PBE+D3(BJ) run on InGaSSe [R3m], sheet, 2 layers finished: electron band mass = 0.18 mₑ
rev-vdW-DF2 run on boron nitride [P-6m2], 2D slab, 1 monolayer (remark: doubtful) finished: electron band mass = 0.96 mₑ